Calculated properties

With HSE, we obtain for monoclinic Cd2Mg2SSe5Zn2 (C2, #5) (remark: doubtful: it includes the strain energy of another functional's geometry) a ΔE_mix vs. Imm2 MgCdZnS3 and Imm2 MgCdZnSe3 of -0.019 meV/atom.